Compound; Case; Functional; Remark; Result
amorphous InGaZnO4 quenched at 3 K/ps; In atom (bonded to 5 O at 2.10 to 2.35 Å), defect-free, quenched sample 7; r²SCAN; "such values missed their lab check, which had only other elements; a learned potential made the glass; the sign means little, as η is near 1"; "nuclear quadrupole interaction constant C_Q(¹¹⁵In) 159 MHz; EFG asymmetry parameter η 0.96"
MgO:Be (rock salt, 2 Be_Mg in 16 f.u.); one quasi-random cell, (111) film at -1% biaxial strain, space group P1, pseudocubic axes a ≤ b ≤ c; r²SCAN+rVV10; not checked against measurements; "unit-cell dimension a 4.140 Å; unit-cell dimension b 4.141 Å; c 4.152 Å; V/Z 17.79 Å3; maximum lattice angle deviation from 90° 0.5 °"
CH3OH* fragmentation step giving CH3* + OH* on an Pt(111) slab; -; RPBE//rev-vdW-DF2; not checked against measurements; reaction energy at infinite separation of the adsorbed species 0.41 eV
gas-phase dissociation Me2SO2⁺ → CH3SO2 + CH3⁺; parent molecule: dimethyl sulfone; ωB97M-V//ωB97X-D3(BJ); not checked against measurements; D(0 K) 2.26 eV
bare TiN(100) slab; "tetrakis(dimethylamido)hafnium adsorbed on a full inhibitor layer of trimethoxy(propyl)silane (bound by Si(nPr)(OMe)3 → SiC5H13O2* + CH3O*; 1.7 per nm²), less one molecule per cell,, 1.78 nm² cell"; transition-state theory on r²SCAN+rVV10; "not checked against measurements; its electronic state is in doubt; with estimated vibrations"; "activation energy of non-dissociative desorption at 250 °C (Arrhenius) 0.99 eV; log10 of the desorption prefactor of the molecularly adsorbed species in s⁻¹ at 250 °C 19.1; log10 k_des (k_des in s⁻¹) for desorption of the intact molecule at 150 °C 7.3; log10 k_des (k_des in s⁻¹) for desorption of the intact molecule at 250 °C 9.5; log10 k_des (k_des in s⁻¹) for desorption of the intact molecule at 350 °C 11.1"
the reaction SiHI3* → SiI3* + H* on Ni/Si-terminated NiSi(111); -; rev-vdW-DF2; "this method missed its lab check; further bonds break past the saddle"; "activation energy (E_a) relative to the adsorbed reactant state 0.08 eV; apparent activation barrier, referenced to the gas-phase reactant -0.72 eV"
gas-phase elimination of an atomic hydrogen anion from ZrH2F⁻ to leave ZrHF; -; ωB97M-V//ωB97X-D3(BJ); "not checked against measurements; a ground state's spin is unsure"; D(0 K) 3.17 eV
the gas-phase dissociative electron attachment e⁻ + CHI3 → CI3⁻ + H; -; CCSD(T)//ωB97X-D3(BJ); not checked against measurements; thermochemical threshold E_th(0 K) 1.39 eV